First-principles data

hexagonal CdIn2GeO6 [P-6m2, #187] by DFT (LDA) => density 6.686 g/cm³, mean distance to the nearest neighbour 1.978 Å, lattice constant a 3.463 Å, lattice constant c 12.22 Å, mean distance from the Cd site to its 5 nearest neighbours 2.164 Å
BaGeAs2 [P3m1] by PBE+D3(BJ) => density 4.509 g/cm³, mean distance to the nearest neighbour 2.581 Å, lattice constant a 4.270 Å, lattice constant c 8.392 Å, mean distance from the Ba site to its 3 nearest neighbours 3.007 Å
hexagonal intermetallic LaCd2 [P6/mmm, #191] by DFT-r2SCAN => density 7.512 g/cm³, mean distance to the nearest neighbour 3.107 Å, lattice constant a 5.090 Å, lattice constant c 3.583 Å, mean distance from the Cd site to its 3 nearest neighbours 2.939 Å
trigonal Sn2Re2S7Se [P3m1, #156] by PBE+D3(BJ) => density 6.336 g/cm³, mean distance to the nearest neighbour 2.508 Å, lattice constant a 3.427 Å, lattice constant c 23.54 Å, mean distance from the Re site to its 6 nearest neighbours 2.425 Å
tetragonal intermetallic CuCo3 [P4/mmm, #123] by DFT-PBEsol => density 9.396 g/cm³, mean distance to the nearest neighbour 2.436 Å, lattice constant a 2.455 Å, lattice constant c 7.049 Å, mean distance from the Co site to its 12 nearest neighbours 2.458 Å
TaW2Nb [Pmmm] by DFT-PBEsol => density 16.17 g/cm³, mean distance to the nearest neighbour 2.772 Å, lattice constant a 3.201 Å, lattice constant b 4.527 Å, lattice constant c 4.546 Å, mean distance from the Nb site to its 8 nearest neighbours 2.776 Å
trigonal intermetallic Ag2CuIn [P3m1, #156] by DFT-PBE => density 9.101 g/cm³, mean distance to the nearest neighbour 2.798 Å, lattice constant a 3.011 Å, lattice constant c 9.156 Å, mean distance from the In site to its 12 nearest neighbours 2.965 Å
orthorhombic AuAlTeSe [Pmm2, #25] by PBE+D3(BJ) => density 7.537 g/cm³, mean distance to the nearest neighbour 2.651 Å, lattice constant a 4.049 Å, lattice constant b 4.111 Å, lattice constant c 5.698 Å, mean distance from the Te site to its 4 nearest neighbours 2.763 Å